Simulation summary

La₂Ni₄CuGa₃ (space group P-4m2, no. 115)
functional: r2SCAN
electrons per atom (filled shells, La 5d): 2.2
band centre from the Fermi level (filled shells, La 5d): -2.64 eV
electrons per atom (filled shells, La 4f): 0.2
band centre from the Fermi level (filled shells, La 4f): -1.73 eV
electrons per atom (filled shells, Ni 3d): 8.9
band centre from the Fermi level (filled shells, Ni 3d): -1.78 eV

Hf₆ON₂ (space group P-31m, no. 162)
functional: r2SCAN
electrons per atom (filled shells, Hf 5d): 2.8
band centre from the Fermi level (filled shells, Hf 5d): -2.14 eV
electrons per atom (filled shells, O 2p): 4.8
band centre from the Fermi level (filled shells, O 2p): -7.07 eV
electrons per atom (filled shells, N 2p): 4.1
band centre from the Fermi level (filled shells, N 2p): -5.18 eV